DFT results

Formula  Symmetry  System  Theory  Result
cubic platinum (Pt)  #225  Cu impurity on the (111) surface, unreconstructed stepped (332) surface, 12.8 Å wide terraces, close-packed B steps with triangular microfacets, decorated with one Cu adatom every 8.3 Å along the edge  DFT-PBEsol  vertical position with respect to the bulk-terminated step edge (positive upward) -0.24 Å; lateral distance from the unrelaxed step edge (positive towards the lower terrace) 2.10 Å; shortest Cu-Pt interatomic distance 2.44 Å
Cu  Fm-3m  solute Mn on the (111) surface, unreconstructed, with the B step (close-packed, with a triangular microfacet), on the vicinal (332) surface with terraces 11.7 Å wide, one Mn per 7.6 Å of step, with Mn attached to the step as an adatom  DFT-PBEsol  vertical position with respect to the bulk-terminated step edge (positive upward) -0.10 Å; lateral distance from the unrelaxed step edge (positive towards the lower terrace) 2.16 Å; shortest Mn-Cu interatomic distance 2.46 Å
Ru  P63/mmc  solute Mo on the (0001) surface, unreconstructed, with the A step (close-packed, with a square microfacet), on the vicinal (01-19) surface with terraces 10.5 Å wide on average, between A and B steps in turn, one Mo per 8.1 Å of step, with Mo in place of a top-layer Ru atom at the step's foot  DFT-PBEsol  vertical position with respect to the bulk-terminated step edge (positive upward) -2.03 Å; lateral distance from the unrelaxed step edge (positive towards the lower terrace) 1.59 Å; shortest Mo-Ru interatomic distance 2.56 Å
cubic rhodium (Rh)  #225  O atom adsorption on the (111) surface, O at the A-type step, bound to 2 step-edge Rh, unreconstructed vicinal (557) surface, terrace width 13.1 Å, one O per 8.0 Å of step length  DFT-PBEsol  vertical position with respect to the bulk-terminated step edge (positive upward) 1.07 Å; lateral distance from the unrelaxed step edge (positive towards the lower terrace) 0.58 Å; shortest O-Rh interatomic distance 1.86 Å